- tetragonal LaCeO2I2 [P4mm, tetragonal]: r2SCAN+rVV10 shifted to the HSE06 gap refractive index at 589 nm (E ⊥ c) 2.02, refractive index along the c axis at 589 nm 1.95
- rhombohedral Sc3Hf4ZrN8 [R-3m, rhombohedral]: DFT (r2SCAN) spectral reflectance R(λ) at 450 nm 10 %, spectral reflectance R(λ) at 550 nm 89 %, spectral reflectance R(λ) at 633 nm 93 %, spectral reflectance R(λ) at 650 nm 93 %
- rhombohedral Y2NbRh3 [R-3m, rhombohedral]: DFT (r2SCAN) intraband plasma frequency 4.89 eV, RMS Fermi velocity 6.04 ×10⁵ m/s, figure of merit ρ0λ 12.7 ×10⁻¹⁶ Ω m², lowest plasma frequency ωp 4.75 eV, largest principal plasma frequency 5.17 eV, product of bulk resistivity and mean free path (ρ0λ) along the optimal axis 11.5 ×10⁻¹⁶ Ω m²
- monoclinic ordered ZnW0.5Mo0.5O3 [P2_1/c, monoclinic]: r2SCAN+U C11 340 GPa, C12 174 GPa, C13 130 GPa, C22 358 GPa, C23 135 GPa, C33 326 GPa
- monoclinic Y2CuAl2 [C2/m, monoclinic]: DFT (r2SCAN) B0 75 GPa
- cubic IrAsSe [P2_13, cubic]: DFT (r2SCAN) mean Bader basin volume V_Bader of Ir 18.0 Å^3, mean Bader basin volume V_Bader of As 16.4 Å^3, mean Bader basin volume V_Bader of Se 18.8 Å^3
- orthorhombic SrNi2Ti2O7 [Fmm2, orthorhombic]: r2SCAN+U B0 143 GPa
- triclinic K4PdP2S8 [P-1, triclinic]: r2SCAN+rVV10 effective hole mass along a direction 2 degrees from the crystallographic b axis 2.5 mₑ, mh at 4° to [001] 3.4 mₑ, effective mass of holes at 4° to the bc-plane normal 15 mₑ